Calculated properties

compound & system & functional & remark & result \\
\hline
a-Si$_{3}$N$_{4}$ surface model with 4.3 NH$_{2}$ sites and 4.3 NH sites per nm² & etch step (*N)2SiF2 + HF(g) → (*N)SiF3 + *NH (HF breaking the Si-N back bond; once the site has reacted with 1 HF), Si site with initial bond lengths Si-F 1.59, 1.61 Å and Si-N 1.73, 1.75 Å, breaking the 1.73 Å bond, 1.16 nm² cell & RPBE//r²SCAN+rVV10 & r2SCAN+rVV10 missed its lab check on barriers; its edge-sharing tetrahedra may be unusually reactive; one patch of a glass that a learned potential made; one site of one small amorphous model; the surface is metastable, as it has a lower form & activation energy from the adsorbed state 1.23 eV; ΔE‡ measured from the separated reactants 1.16 eV; activation energy of the reverse reaction 0.71 eV \\
Si(001)-(2×1):H with rebonded SB steps & reaction Ge2H6(g) + H* → GeH3* + GeH4(g) (exchange with a surface group; the molecule's Ge atom gives one of its own H atoms to the leaving group, and takes the surface's) at a surface Si atom that is rebonded to a step, 4.73 nm² slab cell & rev-vdW-DF2//r²SCAN+rVV10 & not checked against measurements; the saddle covers only part of the step & activation energy from the adsorbed state 1.38 eV; apparent barrier referenced to separated reactants 1.02 eV; barrier for the back reaction of the adsorbed products 1.40 eV; E$_{a}$,overall incl. desorption (largest energy increase from any state to a later one) 1.38 eV \\
pristine TiC(100) surface & etch step NF3(g) → F (on 1 Ti) + NF2 (on 1 Ti) (NF3 breaking its N-F bond), lateral cell area of 1.21 nm² & rev-vdW-DF2//r²SCAN+rVV10 & not checked against measurements; a structure isn't fully relaxed; the path was followed in a higher electronic state & activation energy from the adsorbed state 0.14 eV; energy of the TS referenced to the separated reactants -0.17 eV; E$_{a}$,rev 1.75 eV; overall activation energy, taken as the largest climb from any state to a later one 0.14 eV \\
bare p(2×2) reconstruction of Ge(100), dimers buckled & reaction MoO2Cl2 → MoO2Cl* + Cl* (dissociative adsorption), 1.28 nm² slab cell & RPBE//r²SCAN+rVV10 & r2SCAN+rVV10 missed its lab check on barriers & activation energy from the adsorbed state 0.36 eV; apparent barrier referenced to separated reactants 0.05 eV; reverse reaction barrier 0.75 eV \\
noncrystalline SiO$_{2}$ surface with 4.1 OH per 100 Å² & etch step (*O)SiF3 + H2O(g) + H2O(g) → *OH + H2O(g) + SiF3(OH)(g) (H2O breaking the last Si-O back bond, with a second H2O as the proton's relay; once the site has reacted with 2 HF), at the Si atom initially coordinated to three F at 1.56, 1.57 and 1.57 Å and one O at 1.60 Å, breaking the 1.60 Å bond, 1.45 nm² supercell & HSE06-D3(BJ)//r²SCAN+rVV10 with a ωB97M-V cluster correction & r2SCAN+rVV10 missed its lab check on barriers; one patch of a glass that a learned potential made; one site of one small amorphous model; the surface is metastable, as it has a lower form & activation energy from the adsorbed state 0.77 eV; ΔE‡ measured from the separated reactants -0.44 eV; transition-state energy relative to the adsorbed products 0.29 eV; effective activation energy E$_{a}$,eff (largest rise from any state to any subsequent state, desorption included) 1.36 eV \\
clean ($\bar{1}$11) facet of monoclinic HfO$_{2}$ & reaction Hf(NMe2)3* → Hf(NMe2)2* + NMe2* (further dissociation; following Hf(NMe2)4 → Hf(NMe2)3* + NMe2*; the grafted Hf is bonded to three O of the surface), 1.31 nm² slab cell & RPBE//r²SCAN+rVV10 & not checked against measurements & E$_{act}$ 1.60 eV; reverse reaction barrier 0.19 eV \\
adsorbate-free Ir(111) & reaction Ti(NMe2)3* → Ti(NMe2)2* + NMe2* (further dissociation; following Ti(NMe2)4 → Ti(NMe2)3* + NMe2*; the grafted Ti is bonded to three Ir of the surface), 1.02 nm² slab cell & RPBE//r²SCAN+rVV10 & not checked against measurements & E$_{act}$ 0.81 eV; reverse reaction barrier 0.24 eV \\
AlN(0001), with NH2 on three in four of the top Al atoms and NH3 on the rest, carrying the product of N-H* + Mo(NtBu)2(NMe2)2 → N-Mo(NtBu)2(NMe2)* + HNMe2 & reaction Mo(NtBu)2(NMe2)* + H2 → MoH(NtBu)2* + HNMe2, lateral cell area: 1.00 nm² & HSE06-D3(BJ)//r²SCAN+rVV10 & not checked against measurements; the adsorbed and transition states count from slightly different forms of the surface; the polar slab has an unscreened field; the precursor's own reaction is doubtful; the reference surface relaxed to a lower form & activation barrier from the adsorbed state 1.78 eV \\